formula	symmetry	system	functional	result
BaMnGe	P4/nmm, tetragonal	-	PBEsol+DMFT	computed band gap 0.00 eV
Rb3TeF	Pm-3m, cubic	+3% biaxial strain in the (001) plane	LDA	lowest optical phonon at the zone centre (negative if imaginary) 42.86 cm⁻¹
In5GaAs2P4	C2	-	PBEsol	volume 25.3 Å³/atom
CuBi3O6	P2/m, monoclinic	-	PBEsol	energy of formation -1.06 eV/atom
Mo2RuAl	P4mm	-	PET-OMAD-S (machine-learned potential)	elastic constant C44 62.59 GPa; Poisson's ratio (Hill average) 0.350; longitudinal speed of sound in a polycrystal 5.944 km/s; transverse speed of sound in a polycrystal 2.854 km/s; elastic Debye temperature 391.5 K
ScMo5	P4/mmm, tetragonal	-	PBEsol	resistivity times mean free path, ρλ (in the basal plane) 7.045 10⁻¹⁶ Ω m²; resistivity times mean free path, ρλ (along c) 18.59 10⁻¹⁶ Ω m²; Poisson's ratio (Hill average) 0.300; longitudinal speed of sound in a polycrystal 5.984 km/s; transverse speed of sound in a polycrystal 3.196 km/s; elastic Debye temperature 421.6 K
Mg4RhPd2Au	R-3m, rhombohedral	+2% uniaxial strain along [0001]	HISS+SOC	density of states within about 0.2 eV of the Fermi level 0.345 states/eV per atom; energy relative to the unstrained cell 3.143 meV/atom; uniaxial stress, positive in tension 3.046 GPa
Li3ScAs2	P-3m1, trigonal	-	optB88-vdW	volume 16.2 Å³/atom
CoAuIn	Imma, orthorhombic	-	HSE06	energy of formation 0.32 eV/atom
Ti2SiC	P4/mmm	+1% uniaxial strain along [100], other dimensions held	r2SCAN	mean distance to the nearest neighbour 2.373 Å; shortest distance from C to its first shell of neighbours 2.373 Å; longest distance from C to its first shell of neighbours 2.383 Å
Li5Pd	P-62m	-	optB88-vdW	bulk modulus 30 GPa
Sn6S5Se	C2/m, monoclinic	-	HSE06	lowest optical phonon at the zone centre (negative if imaginary) -86.65 cm⁻¹
RbCa4P2As	P4/mmm, tetragonal	-	r²SCAN+SOC	energy of formation -1.06 eV/atom
CuAg	Pmmn, orthorhombic	-	PET-OMAD-S (machine-learned potential)	bulk modulus 132 GPa
SrCa3Sn2O8	Pm, monoclinic	-	vdW-DF3-opt1	energy of mixing from Ca2SnO4 and Sr2SnO4 in the Pbam structure 6.531 meV/atom
Ga3B4P7	I-4m2, tetragonal	-3% biaxial strain in the (100) plane	r2SCAN	lowest optical phonon at the zone centre (negative if imaginary) 84.99 cm⁻¹
HfV3C2N2	P3m1, trigonal	-	HSE06	computed band gap 0.00 eV
SrLiAs	P-6m2, hexagonal	-	optB88-vdW	computed band gap 0.67 eV
CaIn2PbI3Br3	P1, triclinic	-	PET-OMat-S (machine-learned potential)	transverse speed of sound in a polycrystal 1.087 km/s; elastic Debye temperature 104.5 K
Sc3Ir2Cu	P4/mmm, tetragonal	-	PBEsol	bulk modulus 144 GPa
VIn3O4Cl4	Fmm2	-	HSE06+D3(BJ)	energy of formation -1.71 eV/atom
WNbGeSi3	P4/mmm, tetragonal	-	r2SCAN	density of states within about 0.4 eV of the Fermi level 0.234 states/eV per atom
Ba4PBiO	I4mm, tetragonal	-	r2SCAN	volume 35.2 Å³/atom
AgTlSSe	I212121, orthorhombic	-	HSE06	computed band gap 0.20 eV